Simulation summary

| formula | symmetry | system | theory | remark | result |
|---|---|---|---|---|---|
| polar orthorhombic (Pca21) ZrO2 with Be on 3.12% of the cation sites and compensating vacancies on 1.56% of the O sites | - | (111) film at +2% biaxial strain, one quasi-random Zr31BeO63 cell, single domain, axis 1 the long one and 3 along the polarization as counted from fluorite | LDA | not checked against measurements | 33 component of the piezoelectric stress tensor e -2.16 C m⁻²; 31 component of the piezoelectric stress tensor e -1.46 C m⁻²; 32 component of the piezoelectric stress tensor e -2.00 C m⁻²; 15 component of the piezoelectric stress tensor e 0.02 C m⁻²; 24 component of the piezoelectric stress tensor e 0.86 C m⁻² |
| tantalum arsenide TaAs | I41md, #109 | freestanding nanowire (growth direction [100], diameter 0.8 nm), periodic Ta5As5 cell of 10 atoms, current parallel to the wire, at 300 K | RPBE on rescaled r²SCAN geometries | not checked against measurements; very sensitive to the Fermi level | ballistic quantum conductance at ΔE_F = -0.2 eV 2.44 G₀; ballistic quantum conductance at ΔE_F = -0.1 eV 2.01 G₀; ballistic quantum conductance at ΔE_F = +0.1 eV 3.28 G₀; ballistic quantum conductance at ΔE_F = +0.2 eV 3.92 G₀ |
| 4H-SiC | P63mc | Ge on C's site, 4H polytype, hexagonal (h) C site, charge +2, 2 unpaired electrons, no free-carrier scattering, averaged over directions | r²SCAN + T-matrix and Boltzmann transport | this method missed its lab check on dopants that give free carriers; the defect's scattering is probably a little low; leaves out scattering by the defect's spin or reorientation; rough, as its electronic state depends on the k-points; the force constants are rough; sensitive to a small gap between the defect's levels | defect concentration for a 10% reduction in lattice thermal conductivity at 300 K 1.1e+18 cm^-3; defect concentration for a 50% reduction in lattice thermal conductivity at 300 K 2.7e+19 cm^-3 |
| reaction Si2H6* → SiH3SiH2* + H* on Si-terminated ZrSi2(021) (axes c < a < b) | - | - | RPBE//rev-vdW-DF2 | - | TS energy vs. gas-phase reactant 0.47 eV |
| amorphous HfO2 with 6.7 OH/nm² | - | band of the O-H stretch of hydrogen-bonded OH bonded to two Hf (the lower in wavenumber of 2 such; one mode per cell), 1.2 nm² per periodic cell | r²SCAN+rVV10 | such values missed their lab check in r2SCAN+rVV10; one small patch, and a learned potential made the glass | harmonic frequency ω 2575 cm-1; harmonic wavenumber after deuteration (H → D) 1882 cm-1 |
| low-density amorphous InGaZnO4 (4.75 g/cm³) | - | O atom (bonded to 1 In, 1 Ga and 1 Zn; 2.88 Å from the defect) at interstitial H (charge -1; as H on metal; nearest metals Zn at 1.6 Å, In at 2.5 Å, Zn at 2.7 Å, Zn at 3.0 Å and In at 3.1 Å) | LAK on r²SCAN geometries | such values missed their lab check; a learned potential made the glass; usually not the lowest form at this charge; includes a lasting rearrangement of the glass | ¹⁷O quadrupole coupling C_Q (eQV_zz/h) 3.70 MHz |
| self-trapped holes (a peroxide at charge +2) in amorphous In-Ga-Zn oxide (In:Ga:Zn = 1:3:2) | - | on atoms within a few Å of an O site at the top of the valence band, originally bonded to Ga at 1.84 Å, Ga at 1.86 Å, Zn at 1.97 Å, Fermi level at the conduction band minimum, against the perfect film | HISS | a learned potential made the glass; not checked against measurements, and a related check on crystals missed; a single hole may be bound too weakly; one site in one model | energy of formation for charge state +1 2.77 eV |
| a Si vacancy near the interface of SiO2 on 4H-SiC(11-20) | - | 2.2 Å into the 4H-SiC from interface 2, at a site bonded to 4 C | TASK | one site in one model; the defect moves or rebonds away from this site; includes a wider rearrangement of the stack; the same calculation in HSE06 missed its lab check | defect effective U parameter centered on charge state +1 1.27 eV; defect effective U parameter centered on charge state 0 -0.09 eV; defect effective U parameter centered on charge state -1 0.77 eV |